DFT (PBEsol) run on zinc carbide (Zn2C) (P4_2/mnm), (001) facet, film 8.2 angstroms in thickness finished: density of states within about 0.2 eV of the Fermi level = 0.225 states/eV per atom
revTPSS run on tin selenide (SnSe2), isolated sheet finished: ionization energy = 6.16 eV
DFT (PBE) run on θ-TaN (P-6m2), neutral Ta vacancy defect (VTa), 36-atom supercell finished: density of states within about 0.4 eV of the Fermi level = 0.198 states/eV per atom
DFT (r2SCAN) run on Sc (Fm-3m), (111) surface, 5.4 Å film finished: mean distance to the nearest neighbour = 3.077 Å, distance between the film's outermost nuclei = 2.422 Å, shortest distance between two atoms = 3.077 Å